Calculated properties

formula & space group & system & method & remark & transverse orbital magnetoresistance ratio averaged over three axes for field times mean free path of 100 T nm [%] & transverse orbital magnetoresistance ratio averaged over three axes for field times mean free path of 1000 T nm [%] & orbital Δρ∥/ρ0 averaged over three axes at Bℓ = 100 T·nm [%] & orbital Δρ∥/ρ0 averaged over three axes at Bℓ = 1000 T·nm [%] \\
\hline
pyrite-type PtBi2 & Pa-3 & r2SCAN structure & r²SCAN + Boltzmann transport with a constant mean free path & not checked against measurements; without dispersion, so weakly bound layers or chains may lie too far apart & 4.4 & 140 & 1.8 & 28 \\
monoclinic YCI & C2/m & r2SCAN structure, axes b < a < c & HSE06 + Boltzmann transport with a constant mean free path & not checked against measurements; without dispersion, so weakly bound layers or chains may lie too far apart & 1.9 & 67 & 1.5 & 28 \\
tetragonal TiAl2 & I4_1/amd & r2SCAN structure & r²SCAN + Boltzmann transport with a constant mean free path & not checked against measurements & 2.1 & 53 & 1.0 & 26 \\
B2 PdIn & - & r2SCAN structure & r²SCAN + spin-orbit coupling + Boltzmann transport with a constant mean free path & not checked against measurements & 0.51 & 15 & 0.14 & 6.1 \\
monoclinic Sc3OsC4 & C2/m & r2SCAN structure, axes b < c < a & r²SCAN + Boltzmann transport with a constant mean free path & not checked against measurements & 2.2 & 58 & 1.3 & 21 \\
hexagonal YPdZn & P-62m & r2SCAN structure & HSE06 + Boltzmann transport with a constant mean free path & not checked against measurements & 2.8 & 57 & 1.6 & 27 \\
cubic La3Te4 & I-43d & r2SCAN structure & HSE06 + Boltzmann transport with a constant mean free path & not checked against measurements; without dispersion, so weakly bound layers or chains may lie too far apart & 0.57 & 11 & 0.23 & 3.2 \\
HfMoGe & Pnma & r2SCAN structure, axes b < a < c & HSE06 + Boltzmann transport with a constant mean free path & not checked against measurements & 2.7 & 75 & 1.1 & 21 \\
C14 ScRu2 & - & r2SCAN structure & r²SCAN + Boltzmann transport with a constant mean free path & not checked against measurements & 2.0 & 51 & 0.93 & 17 \\
SrPtGe & P213 & r2SCAN structure & PBEsol + Boltzmann transport with a constant mean free path & not checked against measurements & 1.0 & 44 & 0.41 & 7.8 \\
LiLuSn & P63mc & r2SCAN structure & r²SCAN + Boltzmann transport with a constant mean free path & not checked against measurements & 12 & 270 & 5.7 & 55 \\
orthorhombic RuB2 & Pmmn & r2SCAN structure, axes a < c < b & r²SCAN + Boltzmann transport with a constant mean free path & not checked against measurements & 0.54 & 24 & 0.14 & 4.3 \\
Mo2GaC MAX phase & P6_3/mmc & r2SCAN structure & HSE06 + Boltzmann transport with a constant mean free path & not checked against measurements & 0.60 & 24 & 0.17 & 4.3 \\
Rh3Bi2S2 & C2/m & r2SCAN structure, axes c < b < a & HSE06 + Boltzmann transport with a constant mean free path & not checked against measurements & 1.3 & 44 & 0.60 & 14 \\
tetragonal Ta2Si & I4/mcm & r2SCAN structure & LAK + Boltzmann transport with a constant mean free path & not checked against measurements & 2.3 & 57 & 1.1 & 19 \\
cubic Ni2TiIn & Fm-3m & r2SCAN structure & HSE06 + Boltzmann transport with a constant mean free path & not checked against measurements; the lattice has imaginary phonons at 295 K in one or more functionals & 1.6 & 38 & 1.0 & 15 \\